Computed values

Zr2SnO5 (zirconium tin oxide) in Pmmn, (001) face / r2SCAN / surface energy: 0.50 J/m²
CaTiF5 in C2/c, (10-2) surface / r2SCAN / surface energy: 0.59 J/m²